DFT results

crystal  space group  system  functional  remark  result
orthorhombic CaMgZn2O4 (calcium magnesium zinc oxide)  Pmn21, orthorhombic  -  r²SCAN  -  highest piezoelectric coupling k² for thickness-longitudinal vibration 16.6 %; maximum longitudinal piezoelectric strain coefficient 24.5 pC/N; e33,max 1.49 C/m2; highest e31,f of a substrate-clamped film 1.63 C/m2; maximum longitudinal piezoelectric voltage coefficient 195.8 mV m/N; maximum energy harvesting figure of merit e31,f²/ε 29.9 GPa
cubic Ti-Nb-Mo compound TiNb2Mo  F-43m, cubic  spin-orbit: if heavy  isotropic Eliashberg theory in r²SCAN  -  Tc from the isotropic Eliashberg equations using r2SCAN with any SOC correction applied 17.7 K
orthorhombic silicon diarsenide  -  -  Boltzmann equation in r²SCAN+rVV10  -  Wigner coherence term as a fraction of the total lattice thermal conductivity at 300 K (r2SCAN, Boltzmann transport) 0.00 %; r2SCAN Boltzmann-transport lattice thermal conductivity anisotropy (highest/lowest direction) at 300 K 24.25; lattice contribution to the thermal conductivity along the least conducting axis at 300 K, calculated by solving the BTE with the r²SCAN functional 1.76 W/(m·K); mean relative phonon linewidth at 300 K (BTE, r2SCAN) 0.40 %; BTE-calculated mean phonon thermal conductivity κph at 300 K using the r²SCAN functional 16.66 W/(m·K)
rhombohedral MgWMo2N6 (magnesium tungsten molybdenum nitride)  R3m, rhombohedral  (0001) surface  r²SCAN  may be polar  surface energy σ 2.05 J m⁻²
tetragonal CaLaAg2O4 (calcium lanthanum silver oxide)  P4/mmm, tetragonal  wavelength: 633, thickness: 10  GGA-PBEsol  -  red–green coordinate a* -5; CIE 1976 colour parameter b* -13; CIELAB chroma 14; integrated solar absorptance A_sol of an optically flat surface 60 %; daylight transmittance at a film thickness of 10 nm 84 %; energy width of the hyperbolic regime 1.31 eV
trigonal Tb5YN4 (terbium yttrium nitride)  P-3m1, trigonal  -  r²SCAN  -  shear modulus μ 49 GPa; elastic modulus 127 GPa
orthorhombic As5 K2 Li1 Si4 Te2  Cmc21, orthorhombic  -  LDA  -  magnetic moment 0.00 μ_B/atom
rhombohedral Ge1 Sc1 Se3  R-3, rhombohedral  -  r²SCAN  -  E_form -1.11 eV/atom
monoclinic Ba1 La3 O13 Sb1 Si3  P21, monoclinic  (001) surface  r²SCAN  -  surface energy σ 1.06 J m⁻²
monoclinic Cu2 Hg1 S2 Se2 Si1  C2, monoclinic  -  Boltzmann equation in r²SCAN  -  off-diagonal share of κ_lat at 300 K with the r2SCAN meta-GGA 8.00 %; r2SCAN Boltzmann-transport lattice thermal conductivity anisotropy (highest/lowest direction) at 300 K 1.48; lattice contribution to the thermal conductivity along the least conducting axis at 300 K, calculated by solving the BTE with the r²SCAN functional 1.02 W/(m·K); mean fractional phonon linewidth ⟨Γ/ω⟩ at T = 300 K from r²SCAN 4.3 %; BTE-calculated mean phonon thermal conductivity κph at 300 K using the r²SCAN functional 1.29 W/(m·K)
Mg5SiSb  P4/mmm  -  r²SCAN  -  energy width of the hyperbolic regime 0.00 eV; CIELAB chroma 8; CIE L* 80; red–green coordinate a* 8; CIE 1976 colour parameter b* -1; lowest principal plasma energy 5.06 eV
La2FeInO6  C2/m  -  r²SCAN+U  -  magnetic moment 0.00 μ_B/atom
triclinic Ba3NbO6 (barium niobium oxide)  P1, triclinic  -  r²SCAN  -  E_form -2.86 eV/atom
LaSiP2F  Pca21  (210) surface  r²SCAN  -  surface energy σ 0.71 J m⁻²
trigonal C6 Cu3 Ge2 K2 Li2  P-3m1, trigonal  -  GGA-PBEsol  -  E_form -0.10 eV/atom
orthorhombic Ag2 Ba1 O4 Si1  I222, orthorhombic  -  r²SCANh  -  computed band-gap energy 1.89 eV